Computed values

Compound	Space group	Case	Theory	Average isomer shift relative to Ir metal [mm/s]
Rh4Ir5	I4/mmm, no. 139	Mössbauer hyperfine parameters of 193Ir	r²SCAN	0.40
Ti4FeIr3	I4/mmm, no. 139	Mössbauer hyperfine parameters of 193Ir	r²SCAN	1.67
W2FeIr9	P4/mmm, no. 123	Mössbauer hyperfine parameters of 193Ir	r²SCAN	0.39
La2Ir4ZnSi3	P-4m2, no. 115	Mössbauer hyperfine parameters of 193Ir	r²SCAN	0.64
La2Rh2Ir3B4	Fmmm	193Ir Mössbauer spectrum	r²SCAN	0.76
La8NiIr5	I-4, no. 82	Mössbauer hyperfine parameters of 193Ir	r²SCAN	2.96
LaIrSn	P-62m, no. 189	Mössbauer hyperfine parameters of 193Ir	r²SCAN	0.70
Fe2RhIr3	Cmcm, no. 63	Mössbauer hyperfine parameters of 193Ir	r²SCAN	0.55
RhIr5Al6	Cmmm	193Ir Mössbauer spectrum	r²SCAN	-0.50
La2FeIr3P4	P-4m2	193Ir Mössbauer spectrum	r²SCAN	0.18
Ca2Ir4GaGe3	P-4m2, no. 115	Mössbauer hyperfine parameters of 193Ir	r²SCAN	0.26
NbCoIr2	Amm2, no. 38	Mössbauer hyperfine parameters of 193Ir	r²SCAN	0.99